{"compound": "aqueous-phase oxidation of SiF3-SnH3 (a cluster representing SiGeSn) at the Si-Sn bond by the HO2⁻ ion", "system": "3 extra explicit H2O, [etchant] = 1 M, multistep oxidation pathway", "method": "ωB97M-V/SMD//B3LYP-D4", "remark": "this method missed its lab check", "electronic energy of the seventh transition state relative to the separated reactants (Sn-O forms, Si-Sn breaks, O-O breaks and 3 H transfers) [kJ/mol]": -84.3}